Computed values

compound & system & functional & remark & result \\
\hline
pristine (-111) facet of m-ZrO2 & F atom (in C2F3O2; bonded to C; one of 3 alike) of reacted CF3COOH (split into C2F3O2 (on Zr) and H (on O)), surface coverage 0.75 nm⁻² & HSE06 ΔSCF on r2SCAN+rVV10 geometries & not checked against measurements; other products may be lower & F 1s core-level shift (CLS) from the line of F bound to C in gas-phase CF3COOH -1.54 eV \\
TiN(100) (clean surface) & F atom (bonded to C) of intact adsorbed CF, surface coverage 0.86 nm⁻² & r2SCAN ΔSCF on r2SCAN+rVV10 geometries & not checked against measurements; at best metastable, as a reacted form is lower & ΔBE(F 1s) vs. F bonded to H in HF(g) (adsorbate-free surface work function Φ added) -6.07 eV; F 1s BE shift, initial-state part (adsorbate-free surface WF added, reference: F bonded to H in gas-phase HF) -1.00 eV; electronic relaxation part of the work-function-corrected fluorine 1s XPS shift vs. F attached to H in HF vapour (Φ of the adsorbate-free surface added) -5.07 eV \\